Relaxed structures from a DFT study of the aqueous cleavage of the Si-Si bond of Si(SiH3)F2-SiH3 (a cluster model of silicon) by OH⁻; 6 further explicit waters

They can include metastable forms and fragments. Learned potentials proposed many of the starting structures.

The reactants' complex (2 F, 19 H, 7 O and 3 Si atoms, charge -1, singlet), relaxed in B3LYP-D4 in a continuum of water:
31
pbc="F F F"
F -3.673 -0.177 -1.067
Si -2.191 0.313 -0.512
F -2.435 1.937 -0.605
Si -0.712 -0.307 -2.218
Si -2.204 -0.309 1.746
O 0.119 1.22 0.402
O -1.79 -2.595 -0.323
O -0.148 3.024 2.442
O 1.837 -0.652 0.884
O 1.829 2.563 -1.38
O 0.74 -2.971 0.606
O 3.346 0.341 -0.971
H -1.412 -1.186 -3.194
H 0.489 -1.012 -1.723
H -0.273 0.912 -2.951
H -3.384 -1.168 2.034
H -0.975 -1.033 2.143
H -2.323 0.91 2.592
H 0.611 1.779 -0.24
H -0.858 -2.771 -0.031
H -1.894 -3.088 -1.15
H -0.067 2.344 1.725
H -0.989 2.817 2.874
H 0.784 0.479 0.642
H 2.254 -0.57 1.754
H 2.284 3.299 -0.944
H 2.446 1.789 -1.286
H 1.301 -3.462 -0.012
H 1.198 -2.058 0.721
H 2.78 -0.094 -0.235
H 3.308 -0.272 -1.72

The products' complex (2 F, 19 H, 7 O and 3 Si atoms, charge -1, singlet), relaxed in B3LYP-D4 in a continuum of water:
31
pbc="F F F"
F -1.621 1.242 0.456
Si -1.224 0.034 -0.735
F -0.832 -1.142 -1.976
Si -3.271 0.542 -1.773
Si -0.287 3.805 1.659
O 2.332 -1.776 1.596
O 0.494 -3.382 0.207
O 0.207 0.854 -1.13
O 0.18 -0.454 2.784
O -1.106 -1.114 0.481
O 1.462 -2.571 -2.341
O 2.595 -0.467 -0.863
H -4.409 0.359 -0.825
H -3.307 1.975 -2.188
H -3.594 -0.26 -2.988
H -1.739 4.05 1.499
H 0.331 3.499 0.345
H 0.352 5.033 2.199
H 0.311 1.68 -0.634
H 1.166 -2.925 0.766
H -0.657 -1.963 0.255
H 1.767 0.063 -0.981
H 0.612 -2.085 -2.37
H 0.253 0.511 2.843
H -0.048 2.69 2.606
H 1.656 -1.25 2.081
H -0.364 -0.62 1.972
H 2.509 -1.259 0.778
H 2.06 -1.916 -1.92
H 3.324 0.124 -1.103
H 0.848 -3.276 -0.702

An intermediate (2 F, 19 H, 7 O and 3 Si atoms, charge -1, singlet), relaxed in B3LYP-D4 in a continuum of water:
31
pbc="F F F"
F -1.601 1.065 -1.957
Si -1.057 -0.508 -1.333
F -0.529 -2.108 -0.696
Si -2.676 -0.317 0.371
Si -1.514 -1.595 -3.372
O 0.739 -2.015 1.736
O 3.476 1.451 1.011
O 0.076 0.343 2.975
O 2.739 -1.022 0.112
O 0.482 0.147 -1.097
O 0.79 2.005 0.895
O -1.198 3.426 -0.553
H -2.576 -1.344 1.447
H -2.646 1.017 1.036
H -4.043 -0.455 -0.217
H -1.954 -0.699 -4.479
H -0.314 -2.336 -3.863
H -2.589 -2.615 -3.195
H 0.254 -0.538 2.554
H 3.13 -0.171 0.438
H 3.77 1.459 1.935
H -0.859 0.321 3.228
H 0.466 1.492 1.675
H 1.185 -0.456 -0.776
H 3.466 -1.519 -0.292
H 0.138 -2.154 0.976
H 0.67 1.375 0.142
H 1.567 -1.728 1.287
H 2.533 1.756 1.038
H -1.402 2.639 -1.099
H -0.524 3.083 0.071

An intermediate (2 F, 19 H, 7 O and 3 Si atoms, charge -1, singlet), relaxed in B3LYP-D4 in a continuum of water:
31
pbc="F F F"
F -2.394 3.579 -1.67
Si -1.2 2.522 -1.351
F -0.229 3.446 -0.445
Si -0.238 1.865 -3.373
Si 1.628 -2.697 2.011
O -1.715 -1.158 -0.647
O 0.841 -1.68 -1.489
O 1.417 0.984 1.789
O -1.553 -1.767 2.053
O -1.852 1.386 -0.413
O 1.371 0.921 -0.924
O -1.277 0.988 2.327
H 1.136 2.408 -3.493
H -1.062 2.404 -4.487
H -0.226 0.387 -3.462
H 2.592 -1.525 2.239
H 2.472 -3.741 2.735
H 2.135 -3.024 0.601
H 1.745 0.101 2.041
H 1.277 -2.201 -0.789
H 1.13 -0.747 -1.321
H 0.46 0.985 2.046
H 1.408 0.974 0.068
H -2.127 -2.385 2.532
H -0.619 -2.143 2.131
H -0.814 -1.413 -0.972
H -1.767 0.373 -0.564
H -1.731 -1.45 0.295
H 2.192 1.333 -1.231
H -1.447 0.018 2.337
H -1.553 1.26 1.427
